| crystal | space group | case | functional | remark | result | measured |
|---|---|---|---|---|---|---|
| HfZrS4 | P2/m | - | optB88-vdW | - | atomic volume 22.5 A^3/atom | - |
| tetragonal ordered Mg₀.₅Zn₀.₅Se | P4/mmm | (110) slab, 8.2 Å film | PBE | - | electronic density of states near the Fermi level (within about 0.2 eV) 0.101 states/eV per atom | - |
| trigonal MgBe₃O₄ | P3m1 | - | LDA | - | orientationally averaged electronic relative permittivity ε_r,∞ 3.136 | - |
| monoclinic CuAgTl₂Sn₄P₈ | C2 | - | LAK | doubtful: it includes the strain energy of another functional's geometry | energy of mixing ΔE_mix (reference states: CuTlSn₂P₄ and AgTlSn₂P₄, both in space group I4̄) 4.927 meV per atom | - |
| tetragonal Nb₂Cr₂CN | P4mm | Ta_{Nb} (next to 4 C and 1 N), 1 in 8 | r2SCAN | - | electronic density of states near the Fermi level (within about 0.4 eV) 0.419 states/eV per atom | - |
| skutterudite LaRu₄P₁₂ | - | Ni_{Ru}, 1 in 8 | r2SCAN | - | electronic density of states near the Fermi level (within about 0.4 eV) 0.134 states/eV per atom | - |
| orthorhombic HfMo₂Si₆ | C222 | (001) slab, 6.5 Å film | PET-OMAD-S (machine-learned potential) | - | surface energy per unit area 2.06 J m-2 | - |
| V | Im-3m | Mo substituting for V, 1 in 32 | SCAN | - | electronic density of states near the Fermi level (within about 0.4 eV) 1.539 states/eV per atom | - |
| alpha-quartz GeO₂ | - | - | PBEsol | - | calculated E_g (direct) 3.235 eV | band gap 6.6 eV (hexagonal, quartz type) |
| tetragonal CuAl₃ | P4/mmm | Cd_{Al} (next to 12 Al), 1 in 24 | PBEsol | - | electronic density of states near the Fermi level (within about 0.4 eV) 0.350 states/eV per atom | - |
| monoclinic Sn₂Ge₂Te₃Se | Cm | - | PBE | - | theoretical density 5.792 g cm⁻³; mean nearest-neighbour distance 2.793 Å; unit cell dimension a 8.925 Å; b-axis lattice constant 8.625 Å; c 7.517 Å; cell angle beta (conventional cell) 123.2 ° | - |
| trigonal YGa₂ScN₄ | P3m1 | - | PBEsol | - | unit cell dimension a 3.389 Å; c 10.96 Å; theoretical density 5.015 g cm⁻³; mean nearest-neighbour distance 2.013 Å; mean Sc–neighbor distance (4 nearest neighbors) 2.088 Å | - |